Computed values

HSE06 on r2SCAN geometries gives an In atom (bonded to 5 O; 3.77 Å from the defect) at an O vacancy holding one H (charge +1; as H on metal; the missing O was bonded to 1 In and 3 Ga; nearest metals Ga at 2.0 Å, In at 2.3 Å, Ga at 2.4 Å, Ga at 2.9 Å and In at 3.6 Å) in indium gallium oxide (amorphous, 1 In per 5 Ga) (remark: such values missed their lab check, which had only other elements; a learned potential made the glass) an indium-115 quadrupolar coupling C_Q of 310 MHz.
r2SCAN+rVV10 gives the reaction La-O + HF → La-F + H-O of one molecule with one La-O bond in glassy La2O3 (at one 2.46 Å bond picked as typical, with the attacked La bonded to 7 O, and the leaving O to 4 La at angles of 104°, 106° and 135° to the bond, before the molecule comes) (remark: a learned potential made the glass) an attacked-La Bader charge of 2.08 e and a Bader charge on the leaving O atom of -1.40 e.
r2SCAN+rVV10 in VASP predicts that Hf(NEtMe)4 adsorbed on Si(111), with one CH3 on each top Si atom (coverage 0.65 per nm², intact) (remark: not checked against measurements) has an adsorption energy (negative if bound) of -0.67 eV.
LDA predicts that wurtzite-structure GaN with 16.7% of its cation sites occupied by La (stress-free, one quasi-random Ga40La8N48 cell) (remark: the same calculation in HSE06 missed its lab check) has a calculated E_gap (counting any defect levels) of 1.37 eV.
transition-state theory on rev-vdW-DF2//r2SCAN+rVV10 gives the reaction O-H* + Ru(EtCp)2 → O-Ru(EtCp)* + EtCpH (Ru(EtCp)2 = bis(ethylcyclopentadienyl)ruthenium) at a full inhibitor layer of bis(dimethylamino)dimethylsilane (bound by SiMe2(NMe2)2 + H* → SiC4H12N* + C2H7N; 1.8 per nm²), less one molecule per cell, on a-Al2O3 with a surface OH coverage of 7.2 per nm² (1.11 nm² cell, gas at 10 Pa) (remark: not checked against measurements; an unconfirmed saddle; one patch of a glass that a learned potential made; the slab has a lower form; with estimated vibrations) a log10 of net reaction events per site per second at 150 °C, disregarding competing reactions of -13.9, a log10 of net reaction events per site per second at 250 °C, disregarding competing reactions of -11.1 and a log10 of net reaction events per site per second at 350 °C, disregarding competing reactions of -9.6.
r2SCAN ΔSCF gives the Hf_In–O_i center in c-In2O3 (charge +1, on the In site with 6 O at 2.13 to 2.23 Å, atom: O with 1 O at 1.48 Å, 1 Hf at 2.12 Å and 2 In at 2.18 to 2.30 Å, bonded to the defect's own O) (remark: such values missed their lab check) an O 1s BE shift vs. pristine crystal of 2.98 eV, an initial-state contribution to the O 1s core-level shift relative to the perfect crystal of 2.64 eV and a final-state contribution to the O 1s core-level shift relative to the perfect crystal of 0.34 eV.
ωB97M-V//PBE0-D3(BJ) gives the gas-phase reaction In(OMe) → In + OMe (remark: not checked against measurements; spin-orbit coupling is treated only roughly) a BDE_298 of 324.8 kJ mol⁻¹, a ΔrG (298 K, 1 bar) of 295 kJ mol⁻¹, a ΔrG (500 K, 1 bar) of 272 kJ mol⁻¹ and a ΔrG (700 K, 1 bar) of 249 kJ mol⁻¹.
r²SCAN predicts that a Ga atom (neighbours O at 1.84, 1.85, 1.85 and 1.88 Å; nearest metal Zn at 2.92 Å; 2.62 Å from the defect) at interstitial H (charge 0; as H on metal; nearest metals Zn at 1.7 Å, Ga at 2.1 Å, Ga at 2.6 Å, In at 2.9 Å and In at 3.3 Å) in melt-quenched amorphous InGaZnO4 (quench rate 3 K/ps) (remark: a learned potential made the glass; the structure isn't a minimum in HSE06; this method's Ga and In couplings were 30 to 70% too small in two measured radicals; the isotropic part lacks core polarization; this form is never the stable one in HSE06) has an A_iso(⁶⁹Ga) of -30.2 MHz, a principal value of A(⁶⁹Ga) with the smallest magnitude of -29.3 MHz, a ⁶⁹Ga hyperfine principal value (intermediate in magnitude) of -30.5 MHz and a largest-magnitude ⁶⁹Ga A-tensor principal component of -30.7 MHz.
HSE06 on r2SCAN geometries predicts that the recoil ejection of GeH2 from the surface of H-terminated Si0.5Ge0.5(100)-(2×1) (one H per dimer atom) after addition of 3.3 HF per nm² (kick along the outward normal to the group GeH2 as a whole, which has 2 Ge-Si bonds to the surface and whose Ge lies 3.16 Å below the highest atom, 1.22 nm² cell at 0 K) (remark: not checked against measurements) has an unrelaxed removal energy of neutral GeH2 (all atoms fixed) of 4.55 eV.
PBEsol gives the point defect Mn_Co in Co (No. 225) (remark: the same calculation in RPBE missed its lab check) a V_rel of 1.9 Å^3, a slope of the defect formation energy versus biaxial strain in the (111) plane (tensile positive) of -40 meV/% and a ∂E_form/∂ε for [100] uniaxial loading with free lateral relaxation, tensile strain positive of -7 meV/%.
a collision-limit estimate on r2SCAN-D4//PBE0-D3(BJ) gives the gas-phase reaction IrCp(chd) → IrCp + chd (chd: 1,3-cyclohexadiene) (remark: not checked against measurements) a maximum possible log10 k∞ at 200 °C, k∞ in s⁻¹ of -29.5, a maximum possible log10 k∞ at 300 °C, k∞ in s⁻¹ of -20.7 and a maximum possible log10 k∞ at 400 °C, k∞ in s⁻¹ of -14.6.
vdW-DF2 gives Si2H6 on W(110) bearing a (2×1) half layer of O at threefold sites (coverage 0.88 per nm², intact) (remark: not checked against measurements; at best metastable, as a reacted form is lower in r2SCAN+rVV10) an adsorption energy (negative if bound) of -0.37 eV.